Simulation summary

## LiCuAl2S4 (I-4)
evGW@r²SCAN results
calculated min. direct gap: 3.959 eV

## Ca2GaIO6 (R3)
HSE06 hybrid DFT results
calculated min. direct gap: 4.688 eV

## Mg3BN3 (P4/mmm), +1% uniaxial strain along [001]
mBJ results
calculated min. direct gap: 1.475 eV

## Sr2Ge4Sb3As (Cm)
HSE06 hybrid DFT results
calculated min. direct gap: 0.507 eV
directionally averaged hole effective mass (harmonic mean): 0.560 m0

## Sb2Se2Te (R-3m), under 1.5 GPa pressure
TASK results
calculated min. direct gap: 0.764 eV

## CeNI (P4/nmm)
HSE06+D3(BJ) results
calculated min. direct gap: 2.243 eV
directionally averaged hole effective mass (harmonic mean): 0.504 m0
GH: 35.28 GPa
VRH-averaged elastic modulus E: 84.94 GPa
second-order elastic constant C11: 159.2 GPa
second-order elastic constant C12: 44.06 GPa

## Be3Zn3S5Se (P3m1)
HSE06 hybrid DFT results
calculated min. direct gap: 3.365 eV

## AlB3N4 (P-4m2)
DD-r²SCANH results
calculated min. direct gap: 5.642 eV

## AgGaS2 (AGS) (P3m1)
WC results
calculated min. direct gap: 1.062 eV
experimental value: AgGaS2 (I-42d): band gap 2.7 eV (300 K, thermal gap)

## Pb2BiSbSe5 (Cm)
HISS results
calculated min. direct gap: 1.224 eV
directionally averaged hole effective mass (harmonic mean): 0.288 m0

## K2TeS2 (Cmc21), at the lattice parameters of Rb2TeS2
DFT-LDA results
calculated min. direct gap: 0.978 eV

## PbSc2HfO6 (R3)
HSE06 hybrid DFT results
calculated min. direct gap: 4.308 eV

## Al2Te5 (Cc), on the lattice of In2Te5
DD-RSH-CAM results
calculated min. direct gap: 1.486 eV

## rock-salt NaF (Fm-3m), -3% biaxial strain in the (111) plane
HSE06 hybrid DFT results
calculated min. direct gap: 8.803 eV
experimental value: unstrained NaF (Fm-3m): band gap 11.0 eV

## Tl2PdHgI6 (C2/m)
HSE06 hybrid DFT results
calculated min. direct gap: 2.164 eV

## SnSiGe2 (Pmm2), under 4.5 GPa pressure
HSE06 hybrid DFT results
calculated min. direct gap: 0.723 eV